Computed values

compound, symmetry, system, method, remark, result
"Mo(110), with half a layer of O in threefold hollows (2×1)", -, "C atom (in C3H8N; bonded to 3 H and N) of reacted Hf(NEtMe)4 (split into C9H24HfN3 (on Mo and O) and C3H8N (on Mo)), coverage 0.55 per nm²", RPBE ΔSCF on r2SCAN+rVV10 geometries, not checked against measurements; other products may be lower, "core-level C 1s binding-energy shift (relative to C bonded to 3 H and N in gaseous Hf(NEtMe)4, a mean over 4 such atoms, after adding the adsorbate-free surface's work function) -0.74 eV"
SiH2CH3 adsorbed on the N(CH3)2-precovered Si-terminated Mo3Si(110) surface (3.7 N(CH3)2/nm²), -, cell cross-section 1.35 nm^2, optB88-vdW//rev-vdW-DF2, "the same calculation in rev-vdW-DF2 missed its lab check on clean surfaces; the layer rearranges into a higher form than its reference, and a lower one may exist; the search may have missed a lower arrangement of the layer", "E_form (ref. CH4(g), SiH4(g), H2(g)) -0.65 eV; adsorption energy difference from the bare surface (positive if weaker) 0.25 eV"
monoclinic ZrO2, P21/c, "Al on Zr's site next to Hf on Zr's site, charge 0, spin 1/2, about C1 symmetry, nucleus: O with 1 Al at 2.11 Å and 2 Zr at 2.32 to 2.33 Å, with the most spin", hybrid DFT (HSE06), "a lower, rearranged state exists", Fermi contact hyperfine coupling a_iso of ¹⁷O -49.1 MHz; anisotropic ¹⁷O hyperfine coupling constant b (A∥ = a + 2b) -130 MHz; ¹⁷O quadrupole coupling constant -14.7 MHz; asymmetry parameter η 0.26; local spin population from Voronoi analysis 0.894 electrons; s-orbital spin population in the atom's PAW sphere 0.013 electrons
Mo5Si3, I4/mcm, "W5Si3-type structure, in tension along [001], other stresses relaxed", DFT (r2SCAN), past the first instability in r2SCAN, shortest Mo–Mo bond length at peak stress among bonds present in the unstrained crystal 2.65 Å; longest Mo–Mo bond length at peak stress (bonds as defined in the unstrained crystal) 3.64 Å; shortest Si–Si bond length at peak stress among bonds present in the unstrained crystal 3.36 Å; longest Si–Si bond length at peak stress (bonds as defined in the unstrained crystal) 3.36 Å; d_min(Mo–Si) at peak stress (neighbor pairs of the unstrained lattice) 2.38 Å; longest Mo-Si distance at maximum stress among pairs that are neighbours in the undeformed lattice 3.63 Å
"clean GaAs(110), strained by +3.0% in its plane", -, "neutral Al atom on Ga's site, 1.44 nm² cell", r2SCAN+rVV10, this method missed its lab check, "E_seg (layer 6 → top layer), negative if favorable 0.21 eV; subsurface segregation energy from layer 6 to layer 2, negative if favored -0.03 eV; E(layer 3) − E(layer 6) 0.01 eV; energy change on moving the atom from the sixth to the fourth layer 0.00 eV"
RuSi, Pm-3m, "vacancy-mediated migration of Hf, Si sublattice, paired with V_Si, rich limits at the elemental references or the onset of spontaneous vacancy formation, other compounds not considered", PBEsol on r2SCAN geometries, the same calculation in r2SCAN missed its lab check; diffusion in real samples may be far faster, diffusion activation energy at the equilibrium vacancy concentration under Ru-rich conditions 3.70 eV; diffusion activation energy at the equilibrium vacancy concentration under Si-rich conditions 4.62 eV
a-In2O3, -, "In atom (bonded to 5 O; 3.75 Å from the defect) at an O vacancy with one H 3.8 Å away (charge -1; as H on metal; the missing O was bonded to 3 In; the metals nearest to the vacant site are In at 1.8 Å, In at 1.9 Å, In at 2.2 Å, In at 3.5 Å and In at 3.5 Å)", DFT (r2SCAN), "not checked against measurements; a learned potential made the glass; it may ionize in a larger cell; metals trap two of the electrons, and in HSE06 such forms are almost never as stable as charge +1; without the cell's charged background, about 0.2 eV higher per unit of positive charge; with the core hole its sign may differ", initial-state In 1s core-level binding energy shift relative to the In average in the defect-free film 0.27 eV; change in the atom's initial-state In 1s binding energy on introducing the defect -0.12 eV
4H-SiC, P63mc, "Ti on Si's site next to interstitial H, 4H polytype, charge +1, on the Si site with 4 C at 1.88 to 1.89 Å", DFT (r2SCAN), -, atoms-in-molecules (AIM) charge of one silicon atom 3.2 Å from the defect's center 2.69 e; average Bader charge of 2 Si atoms 3.3 Å from the defect center 2.69 e; average Bader charge of 2 C atoms 3.5 Å from the defect center -2.73 e; atoms-in-molecules (AIM) charge of one silicon atom 5.1 Å from the defect's center 2.70 e; average Bader charge of 2 C atoms 6.0 Å from the defect center -2.72 e
Si vacancy (V_Si) near the SiO2/4H-SiC(1-100) interface, -, "0.2 Å into 4H-SiC from interface 2, site bonded to 3 C + 1 O", hybrid DFT (HSE06), one site in one model; the defect moves or rebonds away from this site, net spin magnetic moment in charge state +2 0.00 Bohr magnetons; minimum O-C distance across the vacancy (q = +2) 1.32 Å
cyclo[CCHCHCHCHCH](ads) → CHCHCHCHCCH(ads) on W(110), -, -, rev-vdW-DF2, this method missed its lab check, activation barrier relative to the adsorbed reactant 0.68 eV
gaseous Al(CH2tBu)Cl2, -, name: dichloro(neopentyl)aluminium, binary-encounter-Bethe (BEB) theory on G0W0 levels//ωB97X-D3(BJ), not checked against measurements, total electron-impact ionization cross section Q_ion(100 eV) 22.9 Å²; total electron-impact ionization cross section Q_ion(200 eV) 17.7 Å²; total electron-impact ionization cross section Q_ion(500 eV) 10.2 Å²; total electron-impact ionization cross section Q_ion(1000 eV) 6.10 Å²
(O2)_i in a-GaZnO (Ga:Zn = 1:1), -, -, HSE06 (relaxed in HSE06), "a learned potential made the glass; not checked against measurements, and a related check on crystals missed", standard deviation across sites adjacent to voids of the effective correlation energy U 0.48 eV
"NH2,H-passivated GaN(10-10) (1 NH2 per outermost Ga, 1 H per outermost N)", -, "recoil ejection of Ga(NH2) from the surface, surface-normal impulse toward the vacuum on all of Ga(NH2), linked to the slab by 3 Ga–N bonds, its Ga located 2.47 Å below the uppermost atom, 0.99 nm² cell at 0 K", r2SCAN molecular dynamics, "not checked against measurements; may be off, as the trajectory didn't conserve energy well", "estimated residual outward kinetic energy of Ga(NH2) after escape, for a recoil energy of 12.65 eV 0.13 eV"
reaction Rh(EtCp)(cod)* → Rh(cod)* + (EtCp)* on Rh(100), -, "cod: 1,5-cyclooctadiene", harmonic transition-state theory on RPBE//rev-vdW-DF2, "an adsorbed state has a lower form, perhaps behind a barrier; only an estimate, as no saddle converged; the reactant is unbound in this method, so this means little", log₁₀ of the forward rate constant kf (s⁻¹) at 200 °C 5.5; log₁₀ of the forward rate constant kf (s⁻¹) at 300 °C 6.7; log₁₀ of the forward rate constant kf (s⁻¹) at 400 °C 7.5
Al3V, I4/mmm, "interstitial O next to a vacancy of V, D022 structure", PBEsol + defect scattering theory, "not checked against measurements; only the initial slope, as a whole at.% may add far less", orientationally averaged specific residual resistivity (dilute limit) 105 μΩ cm per at.%
amorphous ternary oxide containing indium and zinc in a mole ratio of 1 to 2, -, "O atom (bonded to 1 In and 3 Zn; 3.18 Å from the defect) at an O vacancy (charge +2; the missing O was bonded to 2 In and 2 Zn; nearest metals Zn at 2.2 Å, Zn at 2.7 Å, In at 2.8 Å, In at 3.0 Å and Zn at 3.1 Å)", HSE06 on r2SCAN geometries, such values missed their lab check; a learned potential made the glass, C_Q(¹⁷O) -2.94 MHz
amorphous indium gallium zinc oxide with an atomic ratio of In:Ga:Zn = 3:2:1, -, "O atom (bonded to 4 In; 3.15 Å from the defect) at an O vacancy holding one H (charge +1; as H on metal; the missing O was bonded to 3 In; nearest metals In at 2.0 Å, In at 2.5 Å, In at 3.2 Å, In at 3.3 Å and Ga at 3.5 Å)", HSE06 on r2SCAN geometries, "such values missed their lab check; a learned potential made the glass; the sign means little, as η is near 1", C_Q(¹⁷O) 1.90 MHz
substitutional In at the Ti site 0.2 Å below the Si/Ti-terminated Ti5Si3(0001) surface, -, -, RPBE on rescaled rev-vdW-DF2 geometries, the same calculation in rev-vdW-DF2 missed its lab check on pure metals, "ΔE_sub (In from InH3(g) − 3/2 H2(g), Ti to Ti(s)) -1.38 eV; segregation energy E_seg with respect to the same type of site at a depth of 5.1 Å (negative if this site is favoured) -1.59 eV"
BaTiO3, P4mm, "tetragonal perovskite phase, stretched along [101] under uniaxial stress", RPBE, "in r2SCAN the structure is unstable, or nearly so, even before it's strained; the structure may change to another form before the highest stress", true stress at 1.38% tensile strain 0.45 GPa; true stress at 1.75% tensile strain 0.68 GPa; true stress at 2.5% tensile strain 1.17 GPa; true stress at 3.8% tensile strain 1.86 GPa; true stress at 4.4% tensile strain 2.15 GPa; true stress at 5% tensile strain 2.43 GPa
coherently strained Si0.5Ge0.5 on (001) silicon, -, "Si vacancy (charge 0; 0.7 Å into the Si0.5Ge0.5 from the interface; nearest its centre are Si at 2.0 Å, Si at 2.0 Å and Ge at 2.1 Å) in a stack", PBEsol on HSE06 geometries, atoms' shifts narrowly missed their lab check; one small model of the interface, "defect-induced ΔEB(Si 2p) (initial state, averaged over 2 atoms 2.0 Å from the defect center) 0.43 eV; defect-induced ΔEB(Ge 2p) (initial state, averaged over 2 atoms 2.1 Å from the defect center) 0.07 eV; defect-induced ΔEB(Ge 2p) (initial state, averaged over 2 atoms 3.5 Å from the defect center) 0.11 eV; change in initial-state Si 2p binding energy caused by the defect at one atom 3.6 Å from its centre 0.25 eV; change in initial-state Ge 2p binding energy caused by the defect at one atom 3.6 Å from its centre 0.09 eV; defect-induced ΔEB(Si 2p) (initial state, averaged over 3 atoms 3.8 Å from the defect center) -0.07 eV"
V2AlC, P63/mmc, "MAX-phase structure, in tension along [2-1-10], other stresses relaxed", DFT (r2SCAN), "run without spin, though a magnetic state lies lower at the highest stress", true stress at 15% tensile strain 29.7 GPa; true stress at 17.5% tensile strain 31.8 GPa
α-cristobalite SiO2(101) slab bearing 4.9 single silanols (≡Si-OH) per square nanometer of surface, -, "band of the O-H stretch of hydrogen-bonded OH bonded to In and Si (one mode per cell) at the reacting site after the step In-O-H* + HfCl4 → In-O-HfCl3* + HCl (earlier: InMe3 binds at O-H and loses Me as CH4, then H2O replaces the grafted group's Me with OH, releasing CH4 (twice)), supercell cross-section 1.6 nm²", r2SCAN+rVV10, such values missed their lab check in r2SCAN+rVV10; the product may have lower forms; rough for a hydrogen-bonded group, 0→1 transition wavenumber (Morse oscillator estimate) 2986 cm⁻¹
amorphous indium gallium zinc oxide with an atomic ratio of In:Ga:Zn = 2:3:1, -, "Ga atom (bonded to 5 O; 3.99 Å from the defect) at an O vacancy with one H 2.5 Å away (charge -1; as H on metal; the missing O was bonded to 2 In, 1 Ga and 1 Zn; the metals nearest to the vacant site are In at 1.6 Å, Ga at 1.7 Å, Zn at 2.3 Å, In at 2.6 Å and In at 3.5 Å)", LAK on r2SCAN geometries, "such values missed their lab check; a learned potential made the glass; metals trap two of the electrons, and in HSE06 such forms are almost never as stable as charge +1; the sign means little, as η is near 1", ⁷¹Ga quadrupole coupling C_Q (eQV_zz/h) 12.6 MHz
h-BN, -, interstitial Cu (Cu_i), DD-RSH-CAM, a lower state may be missing; less sure for a partly filled d or f shell; this method missed its lab check, (2+/+) level relative to the valence band maximum 0.56 eV; (2+/+) level's depth below the conduction band minimum 6.17 eV